(101)-oriented alpha-cristobalite SiO2 with 4.9 Q3 Si-OH surface sites per nm², band of the Si-O stretch of OH bonded to Si (mixed with the bend of OH bonded to Si; motion of the slab's own bonds; 5 modes per cell) at the reacting site after the step Ta-O-H* + HfCl4 → Ta-O-HfCl3* + HCl (earlier: TaCl5 binds at O-H and loses Cl as HCl, then H2O replaces the grafted group's Cl with OH, releasing HCl (four times)), simulation cell of 1.6 nm² by r²SCAN+rVV10 (remark: such values missed their lab check in r2SCAN+rVV10; the product may have lower forms) => min. harmonic freq. in the band 908 1/cm, max. harmonic freq. in the band 984 1/cm
pristine Ta-terminated θ-TaN (0001) surface, ordered monolayer of the carboxylic acid C11H5F17O2 (R-COOH → RCOO* + ½ H2, R = 1H,1H,2H,2H-perfluorodecyl), areal density 2.69 nm⁻², 1-molecule supercell by BEEF-vdW on rev-vdW-DF2 geometries (remark: not checked against measurements; the uncoated surface has a lower, rebuilt form; a carboxylate has bent over, and binds through its carbon too) => per-molecule reaction energy ΔEr (from the uncoated surface and gaseous reactant, ΔEr < 0 favorable) -3.60 eV
H_O-doped TiO2 anatase (I41/amd) at 1.56% O-site occupancy (9.1×10^20 cm^-3), periodic charge-neutral doping, pristine r2SCAN lattice constants, SOC not included by LAK on r²SCAN geometries (remark: not checked against measurements) => Fermi level relative to the conduction band minimum 0.293 eV
TiO/TiN(100) with mixed N/Ti termination by optB88-vdW//rev-vdW-DF2 (remark: the same calculation in rev-vdW-DF2 missed its lab check) => formation energy, ΔE_form, using solid Ti, H2O gas and H2 gas as references -0.87 eV